Compound; Theory; Remark; Activation energy from the adsorbed reactant [eV]
Rh(CO)2(ads) → Rh(CO)(ads) + CO(ads) on Rh(211); rev-vdW-DF2; this method missed its lab check; 0.19